Calculated properties

Formula	Symmetry	System	Method	Remark	Result
ordered YW0.5Mo0.5	#99	-	r2SCAN	-	volume 23.1 Å^3/atom
Hf2ZrGa3	Cmmm	-	r2SCAN	-	volume 18.3 Å^3/atom
TaNbCo6	Fm-3m	+3% biaxial strain in the (110) plane, other dimensions held	PBEsol	-	calculated energy gap 0.00 eV
In2B3N5	#119	at p = 2 GPa	AM05	doubtful	mean high-frequency relative permittivity 8.283; long-wavelength index of refraction (isotropic average) 2.878